{"formula": "gas-phase ion-pair formation e⁻ + SnCl3(OEt) → SnCl3⁻ + OEt⁺ (rearranged) + e⁻", "xc": "B2GP-PLYP-D3(BJ)//ωB97X-D3(BJ)", "remark": "not checked against measurements", "thermochemical threshold energy at 0 K [eV]": 5.27}
{"formula": "isolated neutral K–Ca atom pair", "case": "lowest electronic state found, classical scattering, repulsive part of the potential, vs. center-of-mass energy", "xc": "scalar-relativistic Hartree-Fock", "remark": "not checked against measurements", "momentum-transfer cross section (at 100 eV) [Å²]": 3.94, "momentum-transfer cross section (at 300 eV) [Å²]": 2.09, "momentum-transfer cross section (at 1000 eV) [Å²]": 0.959, "momentum-transfer cross section (at 3000 eV) [Å²]": 0.418}
{"formula": "breaking of the Si-N bond in a cluster model of SiCN, Si(OH)3-NHSi(CH3)3, on reaction with HF in the aqueous phase", "case": "3 added explicit waters, c(etchant) = 1 mol/L, along the associative path", "xc": "ωB97M-V/C-PCM//B3LYP-D4", "remark": "this method missed its lab check", "Gibbs energy of the reactant complex relative to the separated reactants (25 °C) [kJ/mol]": 18.7, "Gibbs energy of the first transition state relative to the separated reactants (Si-F forms, 25 °C) [kJ/mol]": 27.2, "Gibbs energy of the intermediate relative to the separated reactants (adduct, 25 °C) [kJ/mol]": -12.9, "Gibbs energy of the second transition state relative to the separated reactants (Si-N breaks, 25 °C) [kJ/mol]": -0.1, "Gibbs energy of the product complex relative to the separated reactants (25 °C) [kJ/mol]": -32.3}
{"formula": "free-standing (011) slab of polar orthorhombic (Pca21) HfO2 with 6 cation layers", "case": "polar c axis, 1 O²⁻ moved from the negative face to the positive face per 1×2 surface supercell of 74 Å²", "xc": "r2SCAN+rVV10", "remark": "not checked against measurements; the k-mesh can miss a band edge", "ionisation energy (polarization's positive face) [eV]": 5.27, "ionisation energy (polarization's negative face) [eV]": 5.92, "electron affinity (polarization's positive face) [eV]": 2.16, "electron affinity (polarization's negative face) [eV]": 2.82, "calculated band gap (counting any surface states) [eV]": 3.1}
{"formula": "the reaction O2* → 2 O* on Ir(111) precovered with 1.2 (EtCp) per nm²", "case": "1.61 nm² cell", "xc": "RPBE//rev-vdW-DF2", "remark": "the clean surface's cell may differ in width", "energy of the transition state less that on the clean surface, both relative to the gas [eV]": 0.03}
{"formula": "hydroxylated (001) surface of anatase TiO2 with 4.7 terminal OH groups per nm²", "case": "C atom (in C4H13N2OTi; bonded to 3 H and N; one of 4 alike) of the adsorbed product of the step O-Ti(NMe2)3* + H2O → O-Ti(NMe2)2(OH)* + HNMe2 (earlier: Ti(NMe2)4 binds at O-H and loses NMe2 as HNMe2), coverage = 0.78/nm2", "xc": "PBEsol ΔSCF on r2SCAN+rVV10 geometries", "remark": "not checked against measurements; the real surface's full reconstruction is left out; the product may have lower forms", "core-level C 1s binding-energy shift (relative to C bonded to 3 H and N in gaseous Ti(NMe2)4) [eV]": -0.06}
{"formula": "second intermediate in the aqueous cleavage of the Zr-O bond of Zr(OH)3-OZr(OH)3 (a cluster model of ZrO2) by HO2⁻ (keeping its O-O bond)", "case": "3 further explicit waters, etchant at 1 mol/L, a path on which the metal first binds the new group; at this point: with the bond whole and a new group other than water on the metal", "xc": "ωB97M-V/SMD//B3LYP-D4", "Zr-O Wiberg bond order (bond to the leaving group)": 0.71, "intrinsic atomic orbital charge on the central Zr [e]": 1.69, "intrinsic atomic orbital charge on the leaving O [e]": -0.88}
{"formula": "interstitial fluorine in amorphous indium zinc oxide (In:Zn = 1:2)", "case": "site of a threefold-coordinated fluoride anion at charge -1, F bound to Zn at 2.13 and 2.14 Å and In at 2.49 Å, EF at the bottom of the conduction band, ½F2 reference", "xc": "DFT-HSE06", "remark": "a learned potential made the glass; not checked against measurements; one site in one model", "formation energy (charge -1) [eV]": -3.27}